First-principles data

| crystal | case | method | remark | thermochemical threshold at 0 K [eV] |
|---|---|---|---|---|
| gas-phase ion-pair formation e⁻ + TeH(SiMe3) → Te(SiMe3)⁺ + H⁻ + e⁻ | - | r2SCAN-D4//ωB97X-D3(BJ) | not checked against measurements | 9.90 |
| gas-phase dissociative electron attachment e⁻ + MgCp(SMe) → Mg(SMe) + Cp⁻ | - | B2GP-PLYP-D3(BJ)//ωB97X-D3(BJ) | not checked against measurements | 1.73 |
| the gas-phase dissociative ionization e⁻ + SiMe2(iPr) → SiMe(iPr)⁺ + CH3 + 2 e⁻ | - | ωB97M-V//ωB97X-D3(BJ) | not checked against measurements | 10.11 |
| electron ionization of gaseous B(OH)2 with neutral loss of B(OH) to leave OH⁺ and 2 free electrons | - | PBE0-D3(BJ)//ωB97X-D3(BJ) | not checked against measurements | 17.34 |
| gas-phase dissociative ionization e⁻ + AlMe2(NCO) → AlMe(NCO)⁺ + CH3 + 2 e⁻ | - | B2GP-PLYP-D3(BJ)//ωB97X-D3(BJ) | not checked against measurements | 10.29 |
| NiPr2⁺ (rearranged structure) + SiH⁻ ion-pair channel of electron collisions with SiH(NiPr2) in the gas phase | - | B2GP-PLYP-D3(BJ)//ωB97X-D3(BJ) | not checked against measurements | 7.94 |
| gas-phase ion-pair production with cation rearrangement (e⁻ + CH3CHF → CH3CH⁺ + F⁻ + e⁻) | parent molecule: 1-fluoroethyl radical | B2GP-PLYP-D3(BJ)//ωB97X-D3(BJ) | not checked against measurements | 9.07 |
| the gas-phase ion-pair formation e⁻ + Hdmamp → (CH3)2NCH2C(CH3)2⁺ (rearranged) + OH⁻ + e⁻ | parent molecule: 1-dimethylamino-2-methyl-2-propanol | B2GP-PLYP-D3(BJ)//ωB97X-D3(BJ) | not checked against measurements | 7.63 |